Simulation summary

## Cu10Te4S13 [Cm], interstitial H, in the growth that favours it most
r2SCAN with HSE06 band edges results
formation energy with Fermi level at valence band top (charge +1): 0.39 eV
formation energy with Fermi level at valence band top (charge 0): 1.25 eV
formation energy with Fermi level at valence band top (charge -1): 2.28 eV